[r2SCAN + T-matrix and Boltzmann transport] GaSb, boron incorporated on the antimony sublattice (B_Sb), -2 charge state, 1 × 10²⁰ defects per cm³, excluding phonon scattering by free carriers (remark: this method missed its lab check on dopants that give free carriers; the defect's scattering is probably a little low): mean phonon-defect scattering rate from the force-constant change alone (0.5 THz) = 0.018 ns⁻¹, mean phonon-defect scattering rate from the force-constant change alone (1 THz) = 0.48 ns⁻¹, mean phonon-defect scattering rate from the force-constant change alone (1.5 THz) = 12 ns⁻¹, mean phonon-defect scattering rate from the force-constant change alone (2 THz) = 57 ns⁻¹, mean phonon-defect scattering rate from the force-constant change alone (3 THz) = 5.4 ns⁻¹
[DFT-HSE06] SiO2 on Si0.75Ge0.25(110) strained to Si, Si atom (bonded to 1 H at 1.49 Å and 3 Si at 2.28 to 2.33 Å; bonded to the added H; 1.0 Å into the Si0.75Ge0.25 from the interface) at interstitial H (charge -1; at the interface) in a stack (remark: one small model of the interface): intrinsic-atomic-orbital (IAO) charge of Si (ground state) = 0.02 e
[r2SCAN ΔSCF on r2SCAN+rVV10 geometries] amorphous SiO2 with 4.1 OH per nm², O atom (in a molecule with no bond to the surface; bonded to C; one of 2 alike) of intact adsorbed CoCp(CO)2, coverage 0.69 per nm² (remark: its lab check passed, but had no case like this; one small patch, and a learned potential made the glass; the surface is metastable, as it has a lower form): core-level O 1s binding energy (from the vacuum level of the adsorbate-free surface, calibrated to one measured line) = 538.74 eV, core-level O 1s binding-energy shift (relative to the substrate's own line) = 0.54 eV, initial-state part of the O 1s shift (relative to the substrate's own line) = 1.09 eV, final-state (screening) part of the O 1s shift (relative to the substrate's own line) = -0.55 eV
[HISS] intact In–O bond near the amorphous Al2O3/amorphous InGaZnO4 interface, 2.0 Å into the amorphous InGaZnO4 from interface 1, total charge 0, reaction: among the atoms of In-O + HF, a step that breaks In-O, In-O, In-O, In-O, Zn-O, O-Al and O-H and forms In-O, In-O, In-F, In-O, O-Al, O-Al and O-H (remark: one path at one site in one model; a more direct path may be much lower; may include a change elsewhere in the stack; not checked against measurements): forward barrier = 0.91 eV, reverse barrier = 1.65 eV
[r2SCAN + harmonic transition-state theory] RhSi (space group Pnma, No. 62), boron interstitial migration, along [100], the fastest diffusion direction, p(B2H6) = p(H2) = 1 bar, assuming a dilute solution and no compound formation (remark: not checked against measurements; beyond the dilute limit, so only a formal value): log10 of the permeability in atoms/(m s) (800 °C) = 17.3
[DFT-r2SCAN] low-density a-InGaZnO4 model with ρ = 4.75 g·cm⁻³, O atom (bonded to 2 Ga and 1 Zn at 1.85 to 2.04 Å), defect-free, melt-quenched sample 1 (remark: such values missed their lab check; a learned potential made the glass): quadrupole coupling C_Q of ¹⁷O = 4.28 MHz, field-gradient asymmetry η = 0.43
[DD-RSH-CAM] cubic BAs (space group F-43m), Hf on B's site (remark: a charge may not be stable; this method missed its lab check on levels): zero phonon line (hole capture at charge 0) = 1.37 eV, relaxation energy (hole capture at charge 0) = 0.40 eV, mean phonon energy (hole capture at charge 0) = 23 meV, lower bound on the Huang Rhys factor (hole capture at charge 0) = 17.9, classical barrier to nonradiative capture (hole capture at charge 0) = 0.58 eV, emission peak if radiative (hole capture at charge 0) = 0.97 eV
[DFT-r2SCAN] a-Ga-Zn-O (cation ratio Ga:Zn = 1:2), O atom (bonded to 1 Ga and 2 Zn; 2.88 Å from the defect) at interstitial H (charge +1; as a hydroxyl; nearest metals Ga at 2.4 Å, Zn at 2.5 Å, Zn at 2.5 Å, Zn at 2.6 Å and Zn at 2.8 Å) (remark: not checked against measurements; a learned potential made the glass; includes a lasting rearrangement of the glass; without the cell's charged background, about 0.2 eV higher per unit of positive charge; with the core hole its sign may differ): initial-state O 1s binding-energy shift (relative to its element's mean in the defect-free film) = -0.51 eV, initial-state O 1s binding-energy shift (relative to the same atom without the defect) = 0.02 eV
[ωB97M-V/SMD//B3LYP-D4] second transition structure along the aqueous pathway for HF-facilitated Si–N scission by water in silicon nitride modeled as a SiF3-NHSiH3 cluster, 3 further explicit waters, etchant at 1 mol/L, associative path; at this point: 4 H transfers: Si-N Wiberg bond order (bond to the leaving group) = 0.64, intrinsic atomic orbital charge on the central Si = 2.00 e, intrinsic atomic orbital charge on the leaving N = -1.10 e
[ωB97M-V//ωB97X-D3(BJ)] gas-phase ion-pair formation e⁻ + tBuSH → tBu⁺ + SH⁻ + e⁻, parent molecule: tert-butanethiol (remark: not checked against measurements): thermochemical threshold energy at 0 K = 7.39 eV
[ωB97M-V//ωB97X-D3(BJ)] gaseous SeCl, name: selenium monochloride: change in the cation's energy on relaxing from the neutral's geometry = -0.10 eV, change in the anion's energy on relaxing from the neutral's geometry = -0.13 eV
[HSE06 on r2SCAN geometries] a-In-Zn-O (cation ratio In:Zn = 1:2), O vacancy (charge +1; the missing O was bonded to 2 In and 2 Zn; nearest metals In at 2.0 Å, Zn at 2.3 Å, Zn at 2.5 Å, In at 2.7 Å and Zn at 3.2 Å) (remark: not checked against measurements; a learned potential made the glass; it may ionize in a larger cell; this form is never the stable one in HSE06): standard deviation of the whole ESR pattern from In, Ga and H hyperfine splittings = 222.1 mT, standard deviation of the whole ESR pattern from In, Ga and H hyperfine splittings (without the nucleus that adds most) = 11.2 mT, participation ratio of the spin (as a share of a cell of about 160 atoms) = 0.058
[HSE06 on r2SCAN geometries] a-InGaZnO (In:Ga:Zn = 2:1:3), O atom (bonded to 1 Ga and 3 Zn at 1.86 to 2.08 Å), defect-free, melt-quenched sample 1 (remark: such values missed their lab check; a learned potential made the glass): quadrupole coupling C_Q of ¹⁷O = 2.56 MHz
[DFT-PBEsol] H-terminated Si(110) (one H per surface Si atom), band of the antisymmetric Hf-Cl stretch of Cl bonded to Hf (2 modes per cell) at the reacting site after the step Si-H* + HfCl4 → Si-HfCl3* + HCl, slab model with a cell area of 1.3 nm² (remark: not checked against measurements; the product may have lower forms; rough, from few k-points): infrared intensity (per cell, summed over both in-plane directions) = 190 km/mol
[r2SCAN on r2SCAN+rVV10 geometries] free-standing (111) slab of polar orthorhombic (Pca21) HfO2 with 5 cation layers, in-plane lattice biaxially strained by -3%, c is the polar axis, negative face decorated with H⁺ and positive face with OH⁻, each at 1 per 42 Å² (remark: not checked against measurements; sensitive to the arrangement of H): vacuum level at the polarization's positive face minus that at its negative face = 0.03 eV
[DFT-r2SCAN] polar orthorhombic (Pca21) HfO2 with Sc on 6.25% of the cation sites and compensating vacancies on 1.56% of the O sites, (111) film at 0% biaxial strain, one quasi-random Hf30Sc2O63 cell, single domain, axis 1 the long one and 3 along the polarization as counted from fluorite (remark: not checked against measurements): elastic constant C11 = 377 GPa, elastic constant C22 = 403 GPa, elastic constant C33 = 407 GPa, elastic constant C23 = 132 GPa, elastic constant C13 = 110 GPa, elastic constant C12 = 146 GPa